Simulation summary

compound & space group & system & functional & remark & spin-up minus spin-down electron count in the atom's Voronoi cell [electrons] \\
\hline
4H-SiC & P63mc & Cl on C's site next to interstitial N, 4H polytype, charge -1, spin 1/2, on the hexagonal site of C, about Cs symmetry, nucleus: C with 4 Si at 1.83 to 1.90 Å, 1.9 Å from the atom with the most spin, mean of 3 alike & r²SCAN on HSE06 geometries & - & 0.057 \\
monoclinic O₂Zr & #14 & pair made of Hf substituting for Zr and Cl substituting for O, charge 0, spin 1/2, on the O site with 3 Zr at a mean 2.09 Å, about C1 symmetry, nucleus: Cl with 1 Hf at 2.42 Å, 2 Zr at 2.44 to 2.59 Å and 3 O at 2.65 to 2.70 Å, part of the defect, 2.44 Å from the atom with the most spin & PBEsol on HSE06 geometries & - & 0.013 \\
zincblende Si₀.₅Ge₀.₅ & - & Pt substituting for Si, an ordered alloy, charge +1, spin 1/2, about C3v symmetry, nucleus: Ge with 4 Si at 2.40 to 2.41 Å, 6.12 Å from the atom with the most spin, mean of 3 alike & r²SCAN on HSE06 geometries & sensitive to the k-mesh & 0.015 \\
diamond cubic Si & - & pair made of Au at a substitutional site and Al at a substitutional site, charge 0, spin 1, about C3v symmetry, nucleus: Si with 3 Si at 2.34 to 2.36 Å and 1 Au at 2.42 Å, 2.42 Å from the atom with the most spin, mean of 3 alike & r²SCAN on HSE06 geometries & the ground state is unsure & 0.225 \\